Calculated properties

PET-OMat-S (machine-learned potential) run on Cu3N (Pm-3m), Ti substituting for Cu, 1 in 24 finished: substitution energy = -0.09 eV
SevenNet-0 (machine-learned potential) run on BaCoSi2 (Pmmn) finished: lowest optical phonon at the zone centre (negative if imaginary) = 59.98 cm⁻¹
optB88-vdW run on trigonal titanium tin platinum sulfide TiSnPt2S8 (P3m1), neutral vacant Pt site (Va_Pt) (site 1 of 2), supercell of 36 atoms (remark: doubtful: the moment doesn't fit the electron count, so bands are partly filled on this k-mesh) finished: net spin moment of the cell = 2.748 μB, largest spin moment on one atom = 0.486 μB
PBEsol run on monoclinic ordered Sr0.75Ca0.25Al2 (Cm), Sr-site La (La_Sr) (next to 12 Al, 1 Ca and 3 Sr), 1 in every 9 substituted finished: lattice constant a = 9.941 Å, lattice constant b = 5.738 Å, lattice constant c = 9.953 Å, mean distance from the doped site to its 16 nearest neighbours = 3.396 Å, change in volume per atom = -0.503 %
LDA run on hexagonal nickel germanide Ni2Ge (P63/mmc) finished: density of states within about 0.4 eV of the Fermi level = 0.575 states/eV per atom
LDA run on trigonal zirconium titanium nitride ZrTi2N3 (P-3m1) finished: density of states within about 0.4 eV of the Fermi level = 0.368 states/eV per atom
HSE06 run on Hf3Zr3CoSb2 (P-62m), neutral Zr vacancy, 27-atom cell finished: density of states within about 0.4 eV of the Fermi level = 0.633 states/eV per atom
r2SCAN run on Ba3CaRu2O8Cl (Cm), middle pair finished: shortest distance between the two Cl atoms = 3.678 Å
PET-OMAD-S+D3(BJ) (machine-learned potential) run on RbAu2AsS4 (I222) (remark: doubtful: it relaxed to a cell whose proportions differ from the given one's by over 8%) finished: lowest optical phonon at the zone centre (negative if imaginary) = 19.86 cm⁻¹
LDA run on tetragonal TaPt intermetallic (P4/mmm), (101) surface plane, t_film = 9.2 Å finished: work function = 5.13 eV
r²SCAN+SOC run on tetragonal BaAu2AgGa intermetallic (I-4m2), neutral vacant Ga site (Va_Ga), supercell of 25 atoms finished: density of states within about 0.4 eV of the Fermi level = 0.408 states/eV per atom
r2SCAN run on trigonal barium scandium hafnium oxide Ba3ScHf2O9 (P-3m1), Hf-site Sn (Sn_Hf), 1 in every 4 substituted finished: lattice constant a = 5.900 Å, lattice constant c = 7.234 Å, mean distance from the doped site to its 6 nearest neighbours = 2.067 Å, change in volume per atom = -0.561 %
SevenNet-l3i5 (machine-learned potential) run on Hf3Pd4 (R-3), neutral Hf-on-Pd antisite (12-fold site), 28-atom cell, Hf-rich finished: formation energy = 0.52 eV
HLE17 run on tetragonal strontium rhodium nickel antimonide SrRhNiSb2 (P4/nmm), (100) surface plane, t_film = 4.5 Å finished: theoretical band gap = 0.00 eV
LDA run on monoclinic ordered PbS0.9Se0.1 (C2/m), neutral vacant S site (Va_S) (site 3 of 5), supercell of 40 atoms finished: theoretical gap between filled and empty levels = 0.120 eV
r²SCAN+SOC run on Ca2LaCu (P4mm), (110) surface, 7.6 Å film finished: density of states within about 0.2 eV of the Fermi level = 1.146 states/eV per atom
PBEsol run on tetragonal radium lanthanum molybdenum oxide Ra2LaMoO6 (I4/mmm) finished: density of states within about 0.4 eV of the Fermi level = 0.385 states/eV per atom
r2SCAN run on monoclinic Ru2Ir3Co2 intermetallic (C2/m), (100) surface plane, t_film = 13.0 Å finished: magnetic moment = 0.59 μB/atom
PET-OMat-S (machine-learned potential) run on tetragonal TiNb2Ru3 intermetallic (P4/mmm) finished: volume = 15.6 Å³/atom
HSE06 run on tetragonal ordered Ta1.5Nb1.5In (I4mm) finished: theoretical band gap = 0.00 eV
HSE06+D3(BJ) run on ZrTiSe4 (P2/m), Cl substituting for Se (next to 1 Ti and 2 Zr), 1 in 16 (remark: doubtful: it includes the strain energy of another functional's geometry) finished: substitution energy = -0.61 eV
PBEsol run on L10 CoNi, (110) surface plane, t_film = 5.1 Å finished: density of states within about 0.2 eV of the Fermi level = 1.583 states/eV per atom, spin polarisation near the Fermi level = -78.15 %, largest spin moment on one atom = 1.889 μB
LDA run on CsH (P63/mmc), (10-10) surface, 7.4 Å film finished: ionization potential = 2.14 eV
PBEsol run on tetragonal Ti2NiAl intermetallic (I4/mmm), (100) surface plane, t_film = 10.3 Å finished: work function = 4.18 eV
r2SCAN run on Y4PdCu2Zn (R-3m), (11-20) surface, 12.2 Å film finished: surface energy = 1.16 J/m2
r2SCAN run on monoclinic rubidium calcium zinc sulfide Rb2CaZn2S4 (C2/m), (010) surface plane, t_film = 5.9 Å finished: theoretical band gap = 1.30 eV
HSE06 run on trigonal hafnium tantalum gallium carbide HfTaGaC (P-3m1), (10-10) surface plane, t_film = 13.7 Å (remark: doubtful: it includes the strain energy of another functional's geometry) finished: surface energy = 2.85 J/m2
PBEsol+D3(BJ) run on trigonal gallium aluminum phosphide GaAl2P3 (P3m1), neutral vacant Ga site (Va_Ga) (site 2 of 2), supercell of 48 atoms (remark: doubtful: the moment doesn't fit the electron count, so bands are partly filled on this k-mesh) finished: theoretical widest gap near the Fermi level = 0.946 eV, theoretical gap between filled and empty levels = 0.000 eV
PET-OMat-S (machine-learned potential) run on tetragonal barium zinc titanium selenide BaZnTiSe4 (P4/nbm), (100) surface plane, t_film = 4.1 Å finished: surface energy = 0.19 J/m2
HSEsol+SOC run on BiSb2GaSe6 (Cm), sheet, 2 layers (remark: doubtful) finished: ionization potential = 5.88 eV
OFR2 run on 4Hb-TaS2 (P63/mmc), N substituting for S (site 1 of 2), 1 in 24 (remark: doubtful: it includes the strain energy of another functional's geometry) finished: substitution energy = 0.46 eV
PBEsol run on orthorhombic ordered Si0.5Ge0.5 (Amm2), Si-site Sb (Sb_Si) (next to 3 Ge and 1 Si), 6.25% Sb doping, +1.5% biaxial strain in the (10-10) plane finished: lattice constant a = 13.06 Å, lattice constant b = 3.981 Å, lattice constant c = 6.793 Å, mean distance from the doped site to its 4 nearest neighbours = 2.612 Å, change in volume per atom = 0.720 %